According to LDA, Sr-Ti co-doped wurtzite GaN with 12.5% Sr and 12.5% Ti on the cation sites (fully relaxed, single Ga36Sr6Ti6N48 SQS) (remark: the same calculation in r2SCAN+rVV10 missed its lab check) has an optical permittivity perpendicular to c of 6.60 and an optical permittivity along c of 6.81.
At the CCSD(T)//ωB97X-D3(BJ) level, the gas-phase dissociative electron attachment e⁻ + RuO2F → RuOF⁻ + O (remark: not checked against measurements; a large triples correction; a ground state's spin is unsure) shows a thermochemical threshold energy at 0 K of 2.93 eV.
At the r2SCAN ΔSCF on r2SCAN+rVV10 geometries level, a surface Hf atom (bonded to 5 O and N, and to Cl of the adsorbate; 1.2 Å below the adsorbate-free surface's top heavy atom) beside the adsorbed product of the step N-H* + HfCl4 → N-HfCl3* + HCl on aminated monoclinic HfO2(001) (bridging NH2: 3.8 nm⁻², bridging OH: 3.8 nm⁻²) (areal coverage of 0.95 per square nanometer) (remark: its lab check passed, but had no case like this; the surface is metastable, as it has a lower form; its calibration, in a metal, may not carry over; the product may have lower forms; less sure for a transition metal in a compound) shows a core-level Hf 4f7/2 binding energy (from the vacuum level of the adsorbate-free surface, calibrated to one measured line) of 20.59 eV.
At the LAK on r2SCAN geometries level, a Zn atom (neighbours O at 1.99, 2.00, 2.02, 2.26 and 2.35 Å; nearest metal Ga at 2.87 Å; 4.2 Å from the defect) at an O vacancy (charge +1; the missing O was bonded to 1 Ga and 2 Zn; nearest metals Ga at 1.5 Å, Zn at 2.1 Å, Zn at 2.2 Å, Ga at 2.9 Å and Ga at 3.2 Å) in amorphous Ga-Zn mixed oxide with a molar Ga-to-Zn ratio of 1:1 (remark: not checked against measurements; a learned potential made the glass; the isotropic part lacks core polarization; this form is never the stable one in HSE06) shows an isotropic ⁶⁷Zn hyperfine coupling of 9.8 MHz, a principal ⁶⁷Zn hyperfine value (smallest in size) of 9.3 MHz, a principal ⁶⁷Zn hyperfine value (middle in size) of 9.6 MHz and a principal ⁶⁷Zn hyperfine value (largest in size) of 10.6 MHz.
At the HSE06 on r2SCAN geometries level, a Ga atom (bonded to 4 O; 3.39 Å from the defect) at an O vacancy (charge 0; the missing O was bonded to 2 In and 1 Zn; nearest metals In at 1.6 Å, In at 2.3 Å, Ga at 2.8 Å, Zn at 2.9 Å and Ga at 3.4 Å) in amorphous multicomponent oxide with In, Ga and Zn cations in a mole ratio of 3:2:1 (remark: such values missed their lab check; a learned potential made the glass) shows a quadrupole coupling C_Q of ⁷¹Ga of 9.3 MHz.
According to r2SCAN + dilute-defect thermodynamics, Zr on Al's site paired with interstitial Al in ZrAl in Cmcm (lowest such form found) (remark: not checked against measurements; uses lower magnetic states in which it wasn't relaxed) has an effective (Arrhenius) formation energy at 300 °C (stoichiometric crystal) of 3.60 eV, an effective (Arrhenius) formation energy at 300 °C (0.2 at.% excess Al) of 4.28 eV and an effective (Arrhenius) formation energy at 300 °C (0.2 at.% excess Zr) of 2.92 eV.
According to harmonic transition-state theory on optB88-vdW//rev-vdW-DF2, the surface reaction RuO2_ads → RuO_ads + O_ads on Ru(0001) with 3.9 × 10¹⁴ cm⁻² of preadsorbed C (surface cell area 1.02 nm²) (remark: the same calculation in rev-vdW-DF2 missed its lab check on clean surfaces' barriers; the search may have missed a lower arrangement of the layer; any barrier to entering the layer is left out) has a log10 of the reaction probability per collision from the gas (300 °C, if the layer doesn't block it) of 0.0.
At the B2GP-PLYP-D3(BJ)//ωB97X-D3(BJ) level, the gas-phase dissociation AsMe2(iPr) → AsMe(iPr) + CH3 (remark: not checked against measurements) shows a bond dissociation energy at 0 K of 2.71 eV.
At the binary-encounter-Bethe (BEB) theory on Hartree-Fock orbitals with an ωB97M-V threshold level, gaseous ZrCl2(OMe)2 (name: dichlorodimethoxozirconium) (remark: not checked against measurements; Hartree-Fock's electronic state may differ from DFT's) shows a total electron-impact ionization cross section at 100 eV of 17.9 Å², a total electron-impact ionization cross section at 200 eV of 14.5 Å², a total electron-impact ionization cross section at 500 eV of 8.61 Å² and a total electron-impact ionization cross section at 1000 eV of 5.25 Å².
At the r2SCAN + T-matrix and Boltzmann transport level, Fe(i) in zinc-blende BN (+2 charge state, 1 × 10²⁰ defects per cm³, excluding phonon scattering by free carriers) (remark: this method missed its lab check on dopants that give free carriers; the defect's scattering is probably a little low; rough, as a distortion around the defect is nearly unstable) shows a lattice thermal conductivity at 300 K (with only the defect's force-constant change, as if it had no mass) of 242 W/(m K).
At the optB86b-vdW on r2SCAN geometries level, Cu(W) in W2C in #162 (remark: not checked against measurements) shows a solution energy (against bulk Cu and bulk W) of 1.22 eV.
According to HSE06-D3(BJ)//r2SCAN+rVV10, the reaction SiH4(g) → SiH3* + H* (dissociative adsorption) at the two atoms of the upper terrace's last dimer (bare Si and bare Si) on clean Si(001)-(2×1) with rebonded SB steps (4.73 nm² surface cell) (remark: r2SCAN+rVV10 missed its lab check on barriers; the steps were kept buckled, though a level form with spins is lower in some methods) has an activation barrier (from the adsorbed state) of 0.37 eV, a transition-state energy (relative to the separated reactants) of -0.19 eV, a reverse barrier of 2.05 eV and an overall barrier (largest rise from any state to a later one) of 0.37 eV.
At the ωB97M-V/SMD//B3LYP-D4 level, the first transition state in the aqueous cleavage of the Si-O bond of Si(OSiH3)2(CH3)-OSiH3 (a cluster model of a low-k organosilicate) by F⁻ with NH4⁺ (3 further explicit waters, etchant at 1 mol/L, its parts already together, associative path; at this point: Si-F forms) shows a Si-O Wiberg bond order (bond to the leaving group) of 0.71, an intrinsic atomic orbital charge on the central Si of 1.79 e, an intrinsic atomic orbital charge on the leaving O of -1.00 e and a Si-F Wiberg bond order (forming bond) of 0.22.
According to HISS, Pt(Hf) in ordered Hf0.5Zr0.5O2 in #7 (total spin moment of 0 μB in the 0 charge state and 1 μB in the -1 charge state) (remark: such values missed their lab check) has a relaxation energy (charge 0, from the geometry of charge -1) of 1.73 eV, a Huang Rhys factor (charge 0, from the geometry of charge -1) of 43, an effective phonon energy (charge 0, along the 0/-1 configuration coordinate) of 36 meV, a relaxation energy (charge -1, from the geometry of charge 0) of 2.05 eV, a Huang Rhys factor (charge -1, from the geometry of charge 0) of 65 and an effective phonon energy (charge -1, along the 0/-1 configuration coordinate) of 29 meV.
At the ωB97X-D3(BJ) level, gaseous HNsBu2⁺ (doublet, cation of: di-sec-butylamine) shows a zero-point energy of 7.168 eV.
According to a collision-limit estimate on CCSD(T)//PBE0-D3(BJ), the gas-phase reaction ZnCl(NEtMe) → ZnCl + NEtMe (remark: not checked against measurements) has a log10 of an upper bound on the high-pressure rate constant in s⁻¹ (200 °C) of -15.2, a log10 of an upper bound on the high-pressure rate constant in s⁻¹ (300 °C) of -9.3 and a log10 of an upper bound on the high-pressure rate constant in s⁻¹ (400 °C) of -5.2.